Computed values

crystal; space group; functional; cell volume per atom [A^3/atom]
tetragonal YMn2As2; I4/mmm; DFT-r2SCAN; 19.0